| formula | symmetry | case | functional | remark | result | experiment |
|---|---|---|---|---|---|---|
| tetragonal Ag₂CdGeS₄ | #82 | - | PBEsol | - | lowest optical phonon frequency at Γ (imaginary shown as negative) 28.10 cm⁻¹ | - |
| MoPt3 | Pm-3m | - | PET-OMat-S (machine-learned potential) | - | lowest optical phonon frequency at Γ (imaginary shown as negative) 96.66 cm⁻¹ | - |
| zircon-type yttrium orthovanadate | - | - | r2SCAN | - | lowest optical phonon frequency at Γ (imaginary shown as negative) 92.60 cm⁻¹; average high-frequency dielectric constant 3.963; long-wavelength index of refraction (isotropic average) 1.991; Δn (n_e − n_o) 0.189 | refractive index 1.97 (at 800 nm), size of the birefringence 0.2225 (single crystal, at 633 nm, 298 K) |
| monoclinic ordered Ba₁.₅Sr₀.₅MgS₃ | #8 | - | PBEsol | - | lowest optical phonon frequency at Γ (imaginary shown as negative) 59.38 cm⁻¹; average high-frequency dielectric constant 5.281; long-wavelength index of refraction (isotropic average) 2.298 | - |
| rhombohedral Tl₃SbSe₃ | #160 | - | PBEsol | - | lowest optical phonon frequency at Γ (imaginary shown as negative) 27.61 cm⁻¹ | - |
| trigonal In₄Al₂As₃P₃ | #156 | - | PET-OMat-S (machine-learned potential) | - | lowest optical phonon frequency at Γ (imaginary shown as negative) 33.15 cm⁻¹; isotropic average of the lattice thermal conductivity tensor at room temperature 16.94 W m⁻¹ K⁻¹; lattice thermal conductivity perpendicular to the c axis at room temperature 18.95 W m⁻¹ K⁻¹; c-axis lattice thermal conductivity at room temperature 12.92 W m⁻¹ K⁻¹; mean κ_lat of the monoisotopic crystal at room temperature 16.97 W m⁻¹ K⁻¹ | - |
| Zn2SeTe | P3m1 | - | Stillinger-Weber (force field) | - | lowest optical phonon frequency at Γ (imaginary shown as negative) 44.21 cm⁻¹ | - |
| cubic Mn₂FeSi | #216 | - | HSE06 | not the ground state; doubtful | lowest optical phonon frequency at Γ (imaginary shown as negative) 153.6 cm⁻¹ | - |
| Cs2SeF2Cl4 | I4/mmm | +2.25% uniaxial strain along [110], other dimensions held | r2SCAN | - | lowest optical phonon frequency at Γ (imaginary shown as negative) -29.35 cm⁻¹; average high-frequency dielectric constant 2.823; long-wavelength index of refraction (isotropic average) 1.680 | - |
| orthorhombic W₂Re | #65 | - | HSE06 | - | lowest optical phonon frequency at Γ (imaginary shown as negative) 63.30 cm⁻¹ | - |
| orthorhombic Ba₂PtZn | #38 | - | PBEsol | - | lowest optical phonon frequency at Γ (imaginary shown as negative) 52.08 cm⁻¹; electron-phonon coupling constant λ 0.411; electronic mean free path ℓ at room temperature 4.527 nm | - |
| cubic ordered Ta₀.₇₅Nb₀.₂₅CoGe | #215 | - | HSE06 | - | lowest optical phonon frequency at Γ (imaginary shown as negative) 119.9 cm⁻¹ | - |
| orthorhombic yttrium indium oxide | - | (001)-plane biaxial strain: +3%, cell clamped out of plane | r2SCAN | - | lowest optical phonon frequency at Γ (imaginary shown as negative) 70.32 cm⁻¹ | - |
| trigonal NaSrIrH₆ | #156 | - | PET-MAD-S 1.6 (machine-learned potential) | - | lowest optical phonon frequency at Γ (imaginary shown as negative) 84.50 cm⁻¹ | - |
| tetragonal KVF₂Cl₂ | #123 | - | PET-OMat-S (machine-learned potential) | - | lowest optical phonon frequency at Γ (imaginary shown as negative) 79.02 cm⁻¹ | - |
| In2Al3P3As2 | R3m | - | PBEsol | - | lowest optical phonon frequency at Γ (imaginary shown as negative) 37.65 cm⁻¹; isotropic average of the lattice thermal conductivity tensor at room temperature 18.72 W m⁻¹ K⁻¹; lattice thermal conductivity perpendicular to the c axis at room temperature 23.53 W m⁻¹ K⁻¹; mean κ_lat of the monoisotopic crystal at room temperature 18.75 W m⁻¹ K⁻¹ | - |